First-principles data

When an As atom (bonded to 1 Ga at 2.48 Å, 1 As at 2.48 Å and 1 In at 2.63 Å; 1.4 Å from the defect's centre; 1.0 Å into the In0.5Ga0.5As from the interface) at an As dangling bond (backed by one As, one Ga and one In) with added F (charge -2; at the interface) in a stack of Al2O3 film on the As-terminated In0.5Ga0.5As(001) substrate is calculated with PBEsol ΔSCF on HSE06 geometries (remark: atoms' shifts narrowly missed their lab check; one small model of the interface; the alloy is an ordered stand-in; the passivant doesn't stay bonded at the defect; the defect has rebonded away from its first site), the As 3d BE shift (reference: mean line position inside defect-free In0.5Ga0.5As) is -0.43 eV, the As 3d core-level shift in the initial-state approximation, relative to the average for atoms inside the In0.5Ga0.5As in the absence of the defect is -0.41 eV and the As 3d CLS, final-state term (zero at the mean line inside defect-free In0.5Ga0.5As) is -0.02 eV.

We ran PBEsol on interfacial diffusion of Se at the Rh(111)/α-Al2O3(0001) coincidence interface with Al termination (coincidence-site match of 3:1 surface cells, θ = 30°, Al2O3 strain -2.2%, -2.2%) (remark: the same calculation in r2SCAN missed its lab check; an idealized interface; the cell's two interfaces act on each other across the thin layer) and found that its [-101] diffusion activation energy, migration plus any defect formation is 1.98 eV, its [1-21] diffusion activation energy, migration plus any defect formation is 1.98 eV, its minimum activation energy over directions, referenced to bulk diffusion is -1.04 eV and its activation energy of the triple product sδD_gb minus that of bulk diffusion (easiest direction) is -1.99 eV.

We ran rev-vdW-DF2 on a single Sn adatom on bare RuAl(110) and found that its nearest-neighbour distance to Ru at the saddle point for the most facile hop is 2.58 angstrom, its transition-state height above the clean surface's topmost atom, for the lowest-barrier hop is 2.30 angstrom, its q_Bader at the saddle point of the easiest hop is 0.25 e and its absolute Hirshfeld spin moment of the adatom at the saddle point of the easiest hop is 0.00 μ_B.

When CH3CH(CH3)NCH2 on Al-terminated NiAl(100) is calculated with detailed balance with unit sticking on rev-vdW-DF2 (remark: this method missed its lab check on binding energies), the log10 of the desorption rate constant in s⁻¹ at 200 °C is -10.6, the log10 of the desorption rate constant in s⁻¹ at 300 °C is -5.6 and the log10 of the desorption rate constant in s⁻¹ at 400 °C is -2.1.

When B at the Zn position in ordered ZnSe0.25S0.75 (P-43m, #215) (alloy with ordered site occupancies) is calculated with r²SCAN with HSE06 band edges (remark: a further charge may be stable; this method missed its lab check), the maximum stable charge state is 1 e and the lowest stable charge state is -1 e.

When HCl adsorbed on Si-terminated IrSi(011) (axes b < a < c) with 8.9 Cl per nm² adsorbed beforehand (slab area 1.57 × 10⁻¹⁴ cm² per cell) is calculated with optB88-vdW//rev-vdW-DF2 (remark: the same calculation in rev-vdW-DF2 missed its lab check on clean surfaces), the adsorption energy, with more negative values meaning stronger binding is -0.23 eV and the shift in adsorption energy vs. the clean surface (positive if weaker) is 0.13 eV.

We ran RPBE//r²SCAN+rVV10 on the reaction Sn(N2H4)* + 4 F* → Sn vacancy + SnF4(N2H4)(g) at a top Sn atom (originally bonded to 6 F) on (001) facet of SnF4 (periodic surface cell, 1.65 nm² in area) (remark: not checked against measurements) and found that its energy change on desorption of the etch product is 1.97 eV.

We ran rev-vdW-DF2 on Al(C2H5)3 adsorbed on (110)-oriented, Al/Rh-terminated RhAl after predeposition of 15.8 Al atoms per nm² (slab area 1.01 × 10⁻¹⁴ cm² per cell) (remark: this method missed its lab check on clean surfaces; the surface itself rearranges) and found that its adsorption energy, with more negative values meaning stronger binding is -1.38 eV and its shift in adsorption energy vs. the clean surface (positive if weaker) is 0.36 eV.

We ran r²SCAN+rVV10 on Hf0.5Zr0.5O2 (polar orthorhombic, No. 29) doped with Sc and W on 12.5% and 6.25% of the cation sites respectively (unstressed, disorder represented by a single Hf13Zr13Sc4W2O64 quasirandom cell) and found that its ECN(W) is 5.8, its mean interatomic distance from W to its bonded neighbors is 1.941 angstrom, its ECN(O) is 3.3 and its mean interatomic distance from O to its bonded neighbors is 2.113 angstrom.

We ran optB88-vdW//rev-vdW-DF2 on HfCpCl adsorbed on Hf/N-terminated HfN(100) (remark: the same calculation in rev-vdW-DF2 missed its lab check) and found that its reaction energy to form it from solid hafnium and gaseous CH4, HCl and H2 is 1.71 eV.

We ran r2SCAN on an O atom (bonded to 2 Ga and 1 Zn; 3.34 Å from the defect) at interstitial H (charge +1; as a hydroxyl; nearest metals Ga at 2.5 Å, Ga at 2.5 Å, Zn at 2.9 Å, In at 3.0 Å and In at 3.9 Å) in a-InGaZnO (In:Ga:Zn = 1:2:1) (remark: such values missed their lab check; a learned potential made the glass; the sign means little, as η is near 1) and found that its ¹⁷O NMR quadrupolar coupling parameter C_Q is -5.05 MHz and its quadrupolar asymmetry parameter η_Q is 0.94.

When a layer of adsorbed CH on Al-terminated D0₂₃-ZrAl3(110) (slab area 1.47 × 10⁻¹⁴ cm² per cell) is calculated with r²SCAN+rVV10//rev-vdW-DF2 (remark: not checked against measurements), the E_form per adsorbate (mean, 0.7 nm⁻², reference states CH4(g), H2(g)) is 1.07 eV, the E_form per adsorbate (mean, 4.1 nm⁻², reference states CH4(g), H2(g)) is 1.41 eV, the E_form per adsorbate (mean, 6.1 nm⁻², reference states CH4(g), H2(g)) is 1.48 eV and the E_form per adsorbate (mean, 8.2 nm⁻², reference states CH4(g), H2(g)) is 1.54 eV.

When interstitial Ga in a-SiOₓ with stoichiometry parameter x = 1.75 (total charge +1, E_F halfway between the band edges, sample mean over cells with the metal at each cell's lowest-energy site) is calculated with r2SCAN (remark: not checked against measurements; the glass is a bond-switching model), the solution energy relative to bulk Ga is 1.74 eV and the solution energy relative to a free Ga atom is -1.10 eV.

When the Ti(Al) defect in aluminium nitride (AlN) (spin-polarized, total moment 0 μB at charge state +1 and 1 μB at charge state 0) is calculated with r2SCAN (remark: such values missed their lab check), the emission linewidth at 0 K for electron capture by the +1 charge state is 0.59 eV and the emission linewidth at 0 K for hole capture by the 0 charge state is 0.59 eV.

We ran optB88-vdW//rev-vdW-DF2 on the reaction HI* → H* + I* on Ru(0001) precovered with 1.9 (MeCp) per nm² (slab area 1.59 × 10⁻¹⁴ cm² per cell) (remark: the same calculation in rev-vdW-DF2 missed its lab check on clean surfaces' barriers; the clean surface's value is doubtful; the clean surface's cell may differ in width) and found that its transition-state energy relative to that on the clean surface, both referenced to the gas phase is 0.21 eV.

When an In atom (bonded to 5 O; to 6 O without the defect; 2.47 Å from the defect) at an O vacancy (charge +2; the missing O was bonded to 1 In and 2 Ga; nearest metals Ga at 2.0 Å, Ga at 2.3 Å, In at 2.5 Å, Ga at 2.9 Å and Ga at 3.1 Å) in amorphous In-Ga oxide (In:Ga = 1:2) is calculated with HSE06 on r²SCAN geometries (remark: such values missed their lab check, which had only other elements; a learned potential made the glass), the ¹¹⁵In NMR quadrupolar coupling parameter C_Q is -219 MHz.